First-principles data

With r2SCAN meta-GGA, we obtain for Y2Ir2ZnAl (Ibam) a permittivity at 633 nm (ε1) of -6.0 and a permittivity at 633 nm (ε2) of 21.

Calculations on AgCr5S8 (P21/m) with HSE06 hybrid DFT yield a calculated least direct gap of 1.38 eV.

Calculations on Hf4AlAsN2 (P-6m2) with r2SCAN meta-GGA yield a colour CIELAB (L*) of 77, a colour CIELAB (a*) of 0.00, a colour CIELAB (b*) of -4 and a colour CIELAB (C*) of 4.

With r2SCAN meta-GGA, we obtain for CaAu2Zn3 (C2/m) an interband ε2 (3 eV) of 5.6 and an interband ε2 (5 eV) of 4.5.